DFT results

Task: estimate the DFT-LDA result for Zn8S6TeSe (space group Pm).
Answer: electron effective mass 0.14 m_e

Q: What does r2SCAN meta-GGA give for a sheet of ThOHCl (space group R-3m) (2L) (remark: doubtful)?
A: The electron effective mass is 3.27 m_e.

Task: estimate the r²SCAN+D3(BJ) result for Sc8Se6TeS5 (space group P2/m) (remark: doubtful).
Answer: electron effective mass 0.69 m_e

Q: What does r2SCAN meta-GGA give for In2V2O7 (space group C2/m)?
A: The electron effective mass is 0.84 m_e.

Q: What does DFT (PBEsol) give for KBaHgBi (space group F-43m)?
A: The electron effective mass is 0.16 m_e.

Task: estimate the r2SCAN meta-GGA result for Rb5K3Th2Se8 (space group P1).
Answer: electron effective mass 0.53 m_e

Q: What does HSE06 hybrid DFT give for SrYAgSe3 (space group P21/m)?
A: The electron effective mass is 0.41 m_e.

Q: What does r²SCAN+D3(BJ) give for AgP2BiSe6 (space group R-3)?
A: The electron effective mass is 0.25 m_e.

Task: estimate the DFT (PBEsol) result for Sr6AsPSb2 (space group Pmm2).
Answer: electron effective mass 0.42 m_e

Task: estimate the DFT (PBEsol) result for BaAl2S4 (space group P4/nbm).
Answer: electron effective mass 0.50 m_e

Q: What does rVV10 give for a sheet of Bi2Te3 (space group R3m) (2L)?
A: The electron effective mass is 0.07 m_e.

Task: estimate the WC result for Mg3HfTiMnN6 (space group C2) (remark: doubtful).
Answer: electron effective mass 0.44 m_e

Q: What does OFR2 give for TaCl3Br (space group C2/m)?
A: The electron effective mass is 2.66 m_e.

Task: estimate the DFT-LDA result for CsRb3Pd2H4 (space group Amm2).
Answer: electron effective mass 0.30 m_e

Q: What does rVV10 give for BiI2Br (space group P1)?
A: The electron effective mass is 0.54 m_e.

Q: What does DFT (PBEsol) give for Cd4TeSe2S (space group Cm)?
A: The electron effective mass is 0.06 m_e.

Q: What does DFT-LDA give for a sheet of AlAsSiS (space group P3m1) (thickness 1 layer)?
A: The electron effective mass is 0.58 m_e.

Task: estimate the SCAN+rVV10 result for LuO2 (space group C2/m) (remark: doubtful).
Answer: electron effective mass 0.86 m_e

Task: estimate the r2SCAN meta-GGA result for Cs2KI3 (space group P-3m1).
Answer: electron effective mass 0.35 m_e

Q: What does DFT (PBEsol) give for NaLiBeGeSe4 (space group I-4)?
A: The electron effective mass is 0.66 m_e.

Q: What does r²SCAN+D3(BJ) give for SiSe2 (space group P-4m2) (remark: doubtful: differences from other cells or methods may come from unequal k-meshes, smearings or other settings)?
A: The electron effective mass is 1.06 m_e.

Task: estimate the HSE06+D3 result for BiSeI (space group P2_1/m).
Answer: electron effective mass 0.26 m_e

Task: estimate the HLE16 result for RbGeSbBr6 (space group P312).
Answer: electron effective mass 1.31 m_e

Task: estimate the DFT-LDA result for Ra2AsI (space group R-3m).
Answer: electron effective mass 0.16 m_e